LDA gives Cu incorporated on the Sn sublattice (7-fold site) in cubic Ru3Sn7 [Im-3m] (1 of 28 replaced) a calculated HOMO-LUMO gap of 0.000 eV. DSH gives a neutral O vacancy (next to 1 Ir) in rhombohedral La6IrO12 [R-3] (38-site supercell) a calculated HOMO-LUMO gap of 2.530 eV, a total spin moment ms of the cell of 4 μ_B and a largest on-site spin moment of 1.178 μ_B. vdW-DF-cx gives C substituting for N (site 1 of 4) in ScIn7N8 [C2/m] (1 in 16) a calculated HOMO-LUMO gap of 0.000 eV. MS-B86bl predicts that a neutral As vacancy (site 1 of 3) in In3Ga3N2As4 [Cm] (36-atom cell) has a calculated HOMO-LUMO gap of 0.000 eV. HSE06 predicts that Sr substituting for K (6-fold site) in K3NO3 [I4cm] (16.7% Sr) has a calculated HOMO-LUMO gap of 0.000 eV, a total spin moment ms of the cell of 1 μ_B and a largest on-site spin moment of 0.243 μ_B. SCAN+rVV10 predicts that In4N2PAs [P-42m] has a calculated HOMO-LUMO gap of 0.000 eV. HSE06 predicts that a neutral Pb-on-Se antisite (site 1 of 7) in Pb5Sn3SSe7 [Pm] (32-atom cell) has a calculated HOMO-LUMO gap of 0.000 eV. r²SCAN predicts that monoclinic ErAgW2O8 [C2/m] has a calculated HOMO-LUMO gap of 2.448 eV. r²SCAN gives P incorporated on the Te sublattice (site 1 of 4) in monoclinic ordered Cd0.625Hg0.375Se0.5Te0.5 [Pm] (1 of 8 replaced) a calculated HOMO-LUMO gap of 0.000 eV. DD-PBE0 predicts that Se incorporated on the Br sublattice (4-fold site) in tetragonal CsLi2Br3 [P-4m2] (1 of 24 replaced) has a calculated HOMO-LUMO gap of 3.570 eV, a total spin moment ms of the cell of 1 μ_B and a largest on-site spin moment of 0.520 μ_B. HSE06 predicts that Re substituting for Ni in NiTa2O6 [P42/mnm] (1 in 4) has a calculated HOMO-LUMO gap of 0.000 eV, a total spin moment ms of the cell of 7 μ_B and a largest on-site spin moment of 1.758 μ_B. r²SCAN predicts that Ga substituting for Hg in CdHg2Te3 [I-4m2] (1 in 10) has a calculated HOMO-LUMO gap of 0.000 eV. r²SCAN predicts that Bi incorporated on the As sublattice (next to 3 Ga and 1 In) in orthorhombic ordered In0.5Ga0.5As [Pmm2] (1 of 12 replaced) has a calculated HOMO-LUMO gap of 0.053 eV. HSE06 predicts that trigonal InAl4BAs6 [P3m1] has a calculated HOMO-LUMO gap of 0.308 eV. DD-r2SCANH predicts that Se substituting for Cl (site 1 of 2) in CuGaCl2I2 [P1] (1 in 12) has a calculated HOMO-LUMO gap of 2.810 eV, a total spin moment ms of the cell of 1 μ_B and a largest on-site spin moment of 0.441 μ_B. LDA gives Sb incorporated on the Se sublattice in monoclinic Ge3SSeTe [Cm] (1 of 4 replaced) a calculated HOMO-LUMO gap of 0.000 eV. r²SCAN predicts that a neutral Ge vacancy (next to 1 C) in hexagonal SnGe2C [P-6m2] (32-site supercell) (remark: doubtful: the moment doesn't fit the electron count, so bands are partly filled on this k-mesh) has a calculated HOMO-LUMO gap of 0.000 eV. LDA gives Sb incorporated on the Cd sublattice in NaCl-type cadmium monosulfide (6.25% Sb substitution) a calculated HOMO-LUMO gap of 0.000 eV. HSEsol gives a neutral Cd vacancy (site 1 of 6) in Cd8S5SeTe2 [Pmm2] (32-atom cell) a calculated HOMO-LUMO gap of 0.000 eV, a total spin moment ms of the cell of 2 μ_B and a largest on-site spin moment of 0.344 μ_B. r2SCANh gives Au incorporated on the Se sublattice in beta-indium(II) selenide (1 of 16 replaced) a calculated HOMO-LUMO gap of 0.000 eV. r2SCAN+D4 predicts that a neutral C vacancy (site 5 of 7) in monoclinic Si5C7 [Pm] (24-site supercell) has a calculated HOMO-LUMO gap of 0.000 eV. HSE06 predicts that a neutral N vacancy (next to 4 Ge) in HfGe5N8 [R-3m] (28-atom cell) has a calculated HOMO-LUMO gap of 0.000 eV. GGA-PBEsol gives Te substituting for Cl in rock-salt AgCl [Fm-3m] (6.25% Te) a calculated HOMO-LUMO gap of 0.000 eV. HSE06 predicts that Pt incorporated on the Mg sublattice in cubic dimagnesium silicide [Fm-3m] (1 of 16 replaced) has a calculated HOMO-LUMO gap of 0.000 eV.